Calculated properties

compound	case	functional	remark	energy change on moving Ca from the film's middle to the site, negative if favorable [eV per Ca]
unsupported 6-cation-layer ZrO2 (001) slab cleaved from the monoclinic P21/c phase	2×1 cell, bare, doped with 1 Ca for Zr and 1 O vacancy per 54 Å² cell, dopants in the outermost cation layer	one-shot HSE06 on r2SCAN+rVV10 orbitals and geometries	the same calculation in r2SCAN+rVV10 missed its lab check; the doped film is only metastable with the dopants in the middle	-1.659